Computed values

BEEF-vdW run on Mg₃IrAu₂ (P4/mmm) finished: theoretical E_gap = 0.00 eV
DFT-r2SCAN run on ordered Ga₀.₈Al₀.₂Sb (I4̄m2) finished: theoretical E_gap = 0.63 eV [measured: Ga0.8Al0.2Sb (alloy, F-43m): band gap 0.94 eV (300 K, cast ingot, p-type 8.6e17 to 2.8e18 cm-3, optical)]